Zn4Sr3Si2 (C2/m), pressurized to 1.5 GPa / DFT-r2SCAN / volume: 23 Å³ per atom
CoFe2Zr3 (P4/mmm) / SevenNet-l3i5 (machine-learned potential) / volume: 16 Å³ per atom